Calculated properties

Within DFT-r2SCAN, the neutral Nb vacancy (VNb) in a sheet of NbS2 (36-atom cell) is found to have a height difference Δz between the highest and lowest atoms of 3.310 Å, an average outward breathing displacement of the defect's nearest neighbours of 0.201 Å and a maximum displacement of a host atom from its unrelaxed position of 0.203 Å. A P dopant on an O site (PO) in a sheet of CdH2O2 (25% P) was studied in DFT (LDA), where its height difference Δz between the highest and lowest atoms equals 5.017 Å, its mean distance between the dopant and the closest atom equals 1.437 Å and its relative variation of the area per atom equals -4.328 %. Bi substituting for Te in a sheet of HfSTe (25% Bi) was studied in DFT-PBE, where its height difference Δz between the highest and lowest atoms equals 3.508 Å, its mean dopant–neighbour distance over the 3 closest atoms equals 3.087 Å and its relative variation of the area per atom equals -2.615 %. Within DFT-PBEsol, a Ge dopant on an In site (GeIn) in a sheet of InS (25% Ge) is found to have a height difference Δz between the highest and lowest atoms of 5.038 Å, a mean dopant–neighbour distance over the 4 closest atoms of 2.437 Å and a relative variation of the area per atom of 1.225 %. Within DFT-PBE, an As dopant on a Se site (AsSe) in a sheet of ordered MoSSe0.5Te0.5 (16.7% As) is found to have a height difference Δz between the highest and lowest atoms of 3.454 Å, a mean dopant–neighbour distance over the 3 closest atoms of 2.582 Å and a relative variation of the area per atom of 0.741 %. Within DFT-PBE, a neutral Te vacancy in a sheet of Bi2Se2Te (35-atom cell) is found to have a height difference Δz between the highest and lowest atoms of 7.364 Å, an average outward breathing displacement of the defect's nearest neighbours of -0.100 Å and a maximum displacement of a host atom from its unrelaxed position of 0.152 Å. Within DFT-PBE, a Ga dopant on a Fe site (GaFe) in a sheet of FeI2 (under +0.5% of biaxial strain in its plane, 8.33% Ga) (remark: not the ground state) is found to have a height difference Δz between the highest and lowest atoms of 3.245 Å, a mean dopant–neighbour distance over the 6 closest atoms of 2.860 Å and a relative variation of the area per atom of 0.000 %. In substituting for Ge in a sheet of GeS2 (8.33% In) was studied in DFT-PBEsol, where its height difference Δz between the highest and lowest atoms equals 3.148 Å, its mean dopant–neighbour distance over the 4 closest atoms equals 2.467 Å and its relative variation of the area per atom equals 0.599 %. A Bi dopant on a Mo site (BiMo) in a sheet of MoNbS4 (under -1% of biaxial strain in its plane, 16.7% Bi) was studied in DFT-PBE, where its height difference Δz between the highest and lowest atoms equals 3.290 Å, its mean dopant–neighbour distance over the 6 closest atoms equals 2.694 Å and its relative variation of the area per atom equals 0.000 %. Within DFT-PBEsol, a P dopant on a Se site (PSe) (site 3 of 3) in a sheet of MoS3Se3W2 (16.7% P) is found to have a height difference Δz between the highest and lowest atoms of 3.466 Å, a mean dopant–neighbour distance over the 3 closest atoms of 2.414 Å and a relative variation of the area per atom of 0.172 %. Within DFT-PBE, Sb substituting for P in a sheet of P (under +0.8% of biaxial strain in its plane, 3.12% Sb) is found to have a height difference Δz between the highest and lowest atoms of 2.605 Å, a mean dopant–neighbour distance over the 3 closest atoms of 2.570 Å and a relative variation of the area per atom of 0.000 %. Within DFT-r2SCAN, a Cl dopant on a S site (ClS) in a sheet of HfS2Se2Sn (12.5% Cl) is found to have a height difference Δz between the highest and lowest atoms of 3.184 Å, a mean dopant–neighbour distance over the 3 closest atoms of 2.807 Å and a relative variation of the area per atom of 1.178 %. Within DFT-PBE, Cl substituting for Se (next to 2 Hf and 1 Ti) in a sheet of HfTiSe4 (4.17% Cl) is found to have a height difference Δz between the highest and lowest atoms of 3.251 Å, a mean dopant–neighbour distance over the 3 closest atoms of 2.679 Å and a relative variation of the area per atom of 0.105 %. The neutral S vacancy (VS) (next to 1 P) in a sheet of AsMn2PS6 (30-atom cell) was studied in DFT-PBE, where its height difference Δz between the highest and lowest atoms equals 3.221 Å and its maximum displacement of a host atom from its unrelaxed position equals 0.440 Å. Within DFT-PBE, a neutral S vacancy (3-fold site) in a sheet of Sb4S3Te3 (20-atom cell) is found to have a height difference Δz between the highest and lowest atoms of 7.150 Å, an average outward breathing displacement of the defect's nearest neighbours of -0.055 Å and a maximum displacement of a host atom from its unrelaxed position of 0.250 Å. The neutral Mo vacancy (VMo) in a sheet of BrMoTe4 (36-atom cell) was studied in DFT-PBEsol, where its height difference Δz between the highest and lowest atoms equals 4.822 Å, its average outward breathing displacement of the defect's nearest neighbours equals 0.013 Å and its maximum displacement of a host atom from its unrelaxed position equals 0.711 Å. Neutral antisite Te on the Sb sublattice (TeSb) in a sheet of SbScSeTe2 (35-atom cell) was studied in DFT-r2SCAN, where its height difference Δz between the highest and lowest atoms equals 7.248 Å, its average outward breathing displacement of the defect's nearest neighbours equals 0.191 Å and its maximum displacement of a host atom from its unrelaxed position equals 0.590 Å. Within DFT-PBEsol, a Si dopant on a Bi site (SiBi) in a sheet of Bi2Te3 (7.14% Si) is found to have a height difference Δz between the highest and lowest atoms of 7.556 Å, a mean dopant–neighbour distance over the 6 closest atoms of 2.845 Å and a relative variation of the area per atom of -1.163 %. The neutral Se vacancy (VSe) in a sheet of GaSe (36-atom cell) was studied in DFT-PBE, where its height difference Δz between the highest and lowest atoms equals 5.083 Å, its average outward breathing displacement of the defect's nearest neighbours equals -0.262 Å and its maximum displacement of a host atom from its unrelaxed position equals 0.316 Å. The neutral Se vacancy (VSe) in a sheet of HfSSe (36-atom cell) was studied in DFT-r2SCAN, where its height difference Δz between the highest and lowest atoms equals 3.425 Å, its average outward breathing displacement of the defect's nearest neighbours equals 0.394 Å and its maximum displacement of a host atom from its unrelaxed position equals 0.395 Å. Within DFT-PBEsol, the neutral Cd vacancy (VCd) in a sheet of CdCl2 (36-atom cell) is found to have a height difference Δz between the highest and lowest atoms of 2.957 Å, an average outward breathing displacement of the defect's nearest neighbours of 0.142 Å and a maximum displacement of a host atom from its unrelaxed position of 0.147 Å. Within DFT-PBEsol, a neutral Bi vacancy (site 1 of 2) in a sheet of Bi2InSbTe6 (20-atom cell) is found to have a height difference Δz between the highest and lowest atoms of 7.502 Å, an average outward breathing displacement of the defect's nearest neighbours of 0.014 Å and a maximum displacement of a host atom from its unrelaxed position of 1.999 Å. Within DFT-PBE, an Y dopant on a Ta site (YTa) in a sheet of Se2Ta (8.33% Y) is found to have a height difference Δz between the highest and lowest atoms of 3.484 Å, a mean dopant–neighbour distance over the 6 closest atoms of 2.826 Å and a relative variation of the area per atom of 2.352 %. The neutral H vacancy (VH) in a sheet of HLiO (24-atom cell) was studied in DFT-PBE, where its height difference Δz between the highest and lowest atoms equals 3.630 Å, its average outward breathing displacement of the defect's nearest neighbours equals 0.158 Å and its maximum displacement of a host atom from its unrelaxed position equals 0.158 Å.